Simulation summary

Al2CS (I-42d) | LDA | volume per atom 14.8 Å^3/atom
ordered SnSi1.5Ge0.5C2 (R3m), at 6 GPa | PET-OMAD-S (machine-learned potential) | volume per atom 13.8 Å^3/atom